{"compound": "Fe3Co4Ni5", "space_group": "Pm, #6", "system": "point defect Au_Ni (site 5 of 5), 20% Au", "method": "GGA-PBEsol", "lattice parameter a [Å]": 5.036, "unit cell dimension b [Å]": 3.532, "c-axis length [Å]": 7.914, "average distance from the dopant site to its 12 nearest neighbors [Å]": 2.566, "change in cell volume per atom [%]": 5.706}
{"compound": "NbWS3Se", "space_group": "P3m1, #156", "system": "point defect W_i[0], 24-atom cell", "method": "r²SCAN+rVV10", "density of electronic states g(E) within roughly 0.4 eV on either side of the Fermi level [states/eV per atom]": 0.312}
{"compound": "BaSrC4N4S4", "space_group": "C2, #5", "method": "GGA-PBEsol", "theoretical density [g/cc]": 2.736, "⟨d_NN⟩ [Å]": 1.530, "lattice parameter a [Å]": 10.21, "unit cell dimension b [Å]": 6.607, "c-axis length [Å]": 8.228, "lattice angle β of the conventional cell [deg]": 90.18}
{"compound": "RhCo", "space_group": "P-6m2", "system": "(11-20) surface, 5.3 Å film", "method": "GGA-PBEsol", "net magnetic moment μ [μB/atom]": 1.48}